DFT results

MgNbOsAl (No. 216) was studied in DFT (r2SCAN), where its cohesive energy per atom with spin-orbit coupling (SOC) equals 5.23 eV atom⁻¹.
Na2LiIrO4 (P2/m) was studied in DFT (r2SCAN), where its cohesive energy per atom with spin-orbit coupling (SOC) equals 4.22 eV atom⁻¹.
LaCuW₂O₈ (No. 2) was studied in DFT (r2SCAN), where its cohesive energy per atom with spin-orbit coupling (SOC) equals 6.27 eV atom⁻¹.
Within DFT (r2SCAN), Y3TaO7 (P-1) is found to have a cohesive energy per atom with spin-orbit coupling (SOC) of 7.32 eV atom⁻¹.
Within DFT (r2SCAN), Li₂PtH₆ (No. 225) is found to have a cohesive energy per atom with spin-orbit coupling (SOC) of 2.91 eV atom⁻¹.
Within DFT (r2SCAN), YWN3 (Ama2) is found to have a cohesive energy per atom with spin-orbit coupling (SOC) of 6.39 eV atom⁻¹.
Within DFT (r2SCAN), Hf₃SiO₈ (No. 215) is found to have a cohesive energy per atom with spin-orbit coupling (SOC) of 7.34 eV atom⁻¹.
Within r2SCAN+rVV10, alpha-PtO₂ (No. 164) is found to have a cohesive energy per atom with spin-orbit coupling (SOC) of 4.39 eV atom⁻¹.
HfTiO₄ (No. 109) was studied in DFT (r2SCAN), where its cohesive energy per atom with spin-orbit coupling (SOC) equals 7.18 eV atom⁻¹.
Hf₃ZrO₈ (No. 1) was studied in DFT (r2SCAN), where its cohesive energy per atom with spin-orbit coupling (SOC) equals 7.63 eV atom⁻¹.
CuTa₂F₁₂ (No. 2) was studied in r2SCAN+rVV10, where its cohesive energy per atom with spin-orbit coupling (SOC) equals 5.22 eV atom⁻¹.
Within DFT (r2SCAN), Sc₄Hf₃O₁₂ (No. 2) is found to have a cohesive energy per atom with spin-orbit coupling (SOC) of 7.40 eV atom⁻¹.
TaClF₈ (No. 54) was studied in r2SCAN+rVV10, where its cohesive energy per atom with spin-orbit coupling (SOC) equals 4.02 eV atom⁻¹.
Within DFT (r2SCAN), Na3LiWO5 (P-1) is found to have a cohesive energy per atom with spin-orbit coupling (SOC) of 4.89 eV atom⁻¹.
Ta2O5 (Cmcm) was studied in DFT (r2SCAN), where its cohesive energy per atom with spin-orbit coupling (SOC) equals 7.18 eV atom⁻¹. As measured, Ta2O5 (phase not stated) has a cohesive energy of 7.16 eV per atom (atomization enthalpy at 298 K, from measured heats, thermochemical cycle).
HfZrSi2O8 (I-4m2) was studied in DFT (r2SCAN), where its cohesive energy per atom with spin-orbit coupling (SOC) equals 7.07 eV atom⁻¹.
Within DFT (r2SCAN), CaPt₃O₆ (No. 65) is found to have a cohesive energy per atom with spin-orbit coupling (SOC) of 4.71 eV atom⁻¹.
Within DFT (r2SCAN), delafossite CuTaN₂ is found to have a cohesive energy per atom with spin-orbit coupling (SOC) of 5.94 eV atom⁻¹.
Within DFT (r2SCAN), Lu3TaO7 (C2221) is found to have a cohesive energy per atom with spin-orbit coupling (SOC) of 7.29 eV atom⁻¹.
Within DFT (r2SCAN), La₂WN₄ (No. 70) is found to have a cohesive energy per atom with spin-orbit coupling (SOC) of 6.33 eV atom⁻¹.